A neutral P vacancy (site 2 of 7) in Ga4B3P7 in Cm (42-atom cell, from the pure elements) was studied in PET-OMat-S (machine-learned potential), where its defect formation enthalpy ΔH_f equals 2.8 eV.
A neutral P vacancy (next to 6 Co and 3 Sc) in ScCoP in P31m (27-atom cell, from the pure elements) was studied in PBEsol, where its defect formation enthalpy ΔH_f equals 3.1 eV.
Within PBEsol, a neutral Ag antisite on the Hf site in orthorhombic AgHfInS₄ in Imma, No. 74 (56-atom cell, from the pure elements) (remark: doubtful) is found to have a defect formation enthalpy ΔH_f of 5.9 eV.
Within r2SCAN+rVV10, a neutral Zn vacancy (next to 2 Ni and 7 Zn) in orthorhombic NiZn₆ in Cmcm, No. 63 (28-atom cell, Ni-rich) is found to have a defect formation enthalpy ΔH_f of 1.2 eV.